AsPdS [P213, no. 198] was studied in phonons alone in r²SCAN, at 300 K, where its electron λ_mfp (300 K, r2SCAN, any SOC correction applied) equals 6.3 nm and its resistivity due to electron-phonon scattering at 300 K equals 51.54 μΩ cm. NaSn4S8 [F-43m] was studied in r²SCAN+rVV10, where its degree of current spin polarization (negative when minority-spin dominated) equals 0.00 %, its r.m.s. velocity on the Fermi surface equals 4.81 10⁵ m/s, its smallest principal value of the plasma frequency tensor equals 2.53 eV, its ρλ figure of merit equals 37.1 10⁻¹⁶ Ω m², its minimum ρλ over the transport axes equals 37.1 10⁻¹⁶ Ω m² and its resistivity × electron MFP, worst axis equals 37.1 10⁻¹⁶ Ω m².